Computed values

With r2SCAN+SOC, we obtain for a substitutional antimony impurity at the germanium site (SbGe) in YMgGe (No. 139) (1 in 10) (remark: doubtful: it includes the strain energy of another functional's geometry) an energy of substitution of -0.53 eV.
With r2SCAN+D3(BJ), we obtain for a substitutional magnesium impurity at the silver site (MgAg) in a sheet of TcAg2Br6 (1 in 8) an energy of substitution of -3.73 eV.
Calculations on a substitutional bismuth impurity at the magnesium site (BiMg) in HgCd2MgSe4 (No. 121) (1 in 4) with DFT (r2SCAN) yield an energy of substitution of 3.69 eV.
With SCAN, we obtain for Ge substituting for Ga in Ga2AlAs3 (I-4m2) (under -1.2% of biaxial strain in the (001) plane, 1 in 10) (remark: doubtful: it includes the strain energy of another functional's geometry) an energy of substitution of 1.65 eV.
With TM, we obtain for Hf substituting for Nb in NbRhCuIn (F-43m) (1 in 8) (remark: doubtful: it includes the strain energy of another functional's geometry) an energy of substitution of -0.79 eV.
Calculations on a substitutional niobium impurity at the molybdenum site (Nb_{Mo}) in MoVSb4 (No. 8) (1 in 6) with DFT (r2SCAN) yield an energy of substitution of -0.94 eV.
Calculations on a substitutional molybdenum impurity at the zirconium site (MoZr) (next to 3 Si and 4 Zn) in ZnZr2Si (No. 5) (1 in 14) with vdW-DF-cx (remark: doubtful: it includes the strain energy of another functional's geometry) yield an energy of substitution of 1.35 eV.
With DFT (PBEsol), we obtain for Al substituting for Si (5-fold site) in TbIrSi3 (I4mm) (1 in 15) an energy of substitution of 0.52 eV.
With vdW-DF2, we obtain for In substituting for Si (site 2 of 3) in La2TiIr3Si4 (C222) (1 in 12) an energy of substitution of 1.25 eV.
With hybrid DFT (HSE06), we obtain for B substituting for N in CaNiCN (P4/nmm) (1 in 8) an energy of substitution of 3.07 eV.
With r2SCAN+rVV10, we obtain for a substitutional niobium impurity at the silicon site (NbSi) in epsilon-CoSi (1 in 16) an energy of substitution of 1.73 eV.
Calculations on a substitutional arsenic impurity at the sulfur site (AsS) (site 2 of 4) in MoW2SnS8 (No. 187) (1 in 24) with r2SCAN+D3(BJ) yield an energy of substitution of 1.98 eV.
With SevenNet-0 (machine-learned potential), we obtain for a substitutional oxygen impurity at the nitrogen site (ON) (site 2 of 2) in Ti3Hf2N4 (No. 164) (1 in 16) an energy of substitution of -1.25 eV.
Calculations on a substitutional niobium impurity at the vanadium site (Nb_{V}) in Ni9VSc2 (No. 123) (1 in 4) with hybrid DFT (HSE06) (remark: doubtful: it includes the strain energy of another functional's geometry) yield an energy of substitution of -0.52 eV.
Calculations on a substitutional arsenic impurity at the antimony site (AsSb) (site 4 of 5) in Al3Ga3PSb5 (No. 25) (1 in 10) with MACE-MPA-0 (machine-learned potential) yield an energy of substitution of -0.41 eV.
With r2SCAN+rVV10, we obtain for a substitutional boron impurity at the oxygen site (BO) in CaC2-type BaO2 (1 in 16) an energy of substitution of 3.20 eV.
With DFT (r2SCAN), we obtain for a substitutional silicon impurity at the germanium site (SiGe) (5-fold site) in Fe2Ge3 (No. 116) (1 in 24) an energy of substitution of -0.45 eV.
Calculations on a substitutional antimony impurity at the silicon site (SbSi) (site 2 of 2) in TiW2Si2C5 (No. 156) (1 in 8) with TM (remark: doubtful: it includes the strain energy of another functional's geometry) yield an energy of substitution of 2.41 eV.
Calculations on a substitutional gallium impurity at the zinc site (GaZn) (site 1 of 2) in Zn2HgMgTe4 (No. 82) (1 in 8) with DFT (r2SCAN) (remark: doubtful) yield an energy of substitution of 0.98 eV.
With DFT (r2SCAN), we obtain for a substitutional bismuth impurity at the yttrium site (BiY) (next to 5 P and 1 Se) in Y4P3Se (No. 139) (1 in 16) an energy of substitution of 4.70 eV.
With DFT (PBEsol), we obtain for a substitutional bromine impurity at the iodine site (BrI) (site 2 of 4) in CdI3 (No. 5) (1 in 36) an energy of substitution of 0.07 eV.
Calculations on Bi substituting for V in ZnV2O4 (I41/amd) (1 in 8) with DFT-LDA (remark: doubtful: it includes the strain energy of another functional's geometry) yield an energy of substitution of 4.91 eV.
With PET-OMat-S (machine-learned potential), we obtain for Se substituting for S (site 3 of 3) in MgLa3AlS7 (P63) (1 in 14) an energy of substitution of 0.40 eV.
With DFT (r2SCAN), we obtain for a substitutional arsenic impurity at the selenium site (AsSe) (next to 3 Cu and 1 Hf) in HfCu2Se2Te (No. 2) (1 in 8) an energy of substitution of 1.65 eV.